DFT results

Nb4B2SnS (space group P-6m2), neutral B-on-S antisite, 32-atom cell, from the pure elements / BEEF-vdW (remark: doubtful: it includes the strain energy of another functional's geometry) / energy of formation 2.03 eV
Bi$_{5}$Se$_{8}$ (space group F-43m), (001) surface, slab thickness = 6.0 Å / HISS / electronic DOS in a window of about ±0.2 eV centered on the Fermi energy 0.354 states/eV per atom
ordered MgS$_{0.25}$Te$_{0.75}$ (space group Pmm2), S-site As (As$_{\mathrm{S}}$), 1 out of 4 / DD-RSH-CAM / calculated HOMO-LUMO gap 1.721 eV / net μ$_{spin}$ per cell 1 μ_B / highest spin moment of any atom 0.357 μ_B
strontium mononitride (space group C2/m) / DFT (PBEsol) / volume per atom 20.7 Å^3/atom
AgAl$_{2}$LiSe$_{4}$ (space group I-4) / r2SCANh / volume per atom 23.7 Å^3/atom
GeNi$_{6}$Si$_{3}$Ti (space group Amm2) / DFT (PBEsol) / calculated VBM–CBM gap 0.00 eV
CoIS (space group C2/m), atomically thin sheet, N = 2 layers / HSE06 hybrid DFT / EA 4.19 eV
Ga5P3As2 (space group Imm2), (100) surface, 7.8 Å film / HSE06 hybrid DFT / calculated E$_{g}$ (direct) 1.843 eV [experiment: GaP0.6As0.4 (alloy, F-43m): smallest direct gap 2.16 eV (polycrystal, 1e+17 carriers per cm³, 300 K, electroreflectance)]
CGeSi$_{6}$ (space group R3m) / PET-OMat-S (machine-learned potential) / volume per atom 18.4 Å^3/atom
Cd$_{5}$S$_{3}$Te$_{3}$Zn (space group Cm) / HSE06 hybrid DFT / calculated max. energy gap near E$_{F}$ 1.514 eV / calculated HOMO-LUMO gap 1.514 eV
Au$_{4}$CoCuSn$_{8}$ (space group P-1) / SevenNet-0 (machine-learned potential) / formation energy per atom -0.15 eV per atom
CdCl$_{6}$SbTl (space group P312), (11-20) surface, slab thickness = 10.2 Å / PET-OMat-S (machine-learned potential) / surface energy per unit area 0.11 J m-2